Fe₅CoRh₂ in I4/mmm (biaxially strained by -0.75% in the (001) plane) was studied in DFT-HSE06, where its magnetic moment equals 2.40 Bohr magnetons per atom.

Within DFT-r2SCAN, Fe₂MnNi₄ in Imm2 (remark: doubtful: it relaxed to a cell whose proportions differ from the given one's by over 8%) is found to have a magnetic moment of 1.74 Bohr magnetons per atom.

Within DFT-HSE06, KIrF6 in R-3m is found to have a magnetic moment of 0.25 Bohr magnetons per atom.

Within DFT-r2SCAN, CuAgBiF₈ in Cm (uniaxial strain ε = -0.75% along [100]) is found to have a magnetic moment of 0.09 Bohr magnetons per atom.

Pd₃Fe₇ in C2/m was studied in DFT-PBEsol, where its magnetic moment equals 1.97 Bohr magnetons per atom.

PtPd3Fe4 in I4/mmm (spins alternating (100) planes) was studied in DFT-r2SCAN, where its magnetic moment equals 0.00 Bohr magnetons per atom.

Within DFT-r2SCAN, Ni₂CoCuIn₂ in P3m1 is found to have a magnetic moment of 0.28 Bohr magnetons per atom.

Zr3VS3Se5 in P3m1 was studied in HSE06+D3(BJ), where its magnetic moment equals 0.09 Bohr magnetons per atom.

TaCrNi₆ in Pmm2 was studied in DFT-PBEsol, where its magnetic moment equals 0.00 Bohr magnetons per atom.

Within PBEsol+SOC, CoPtAgCu in Pmm2 (on the lattice of CoNiAgCu) is found to have a magnetic moment of 0.39 Bohr magnetons per atom.

rutile VO₂ (all spins aligned parallel) was studied in BEEF-vdW, where its magnetic moment equals 0.33 Bohr magnetons per atom.

Within r²SCANh, RbCrSe₂ in C2/c is found to have a magnetic moment of 0.00 Bohr magnetons per atom.